Computed values

Au2InSn (space group R3m)
functional: r2SCAN+D3(BJ)-ATM
V/N: 22.8 Å³/atom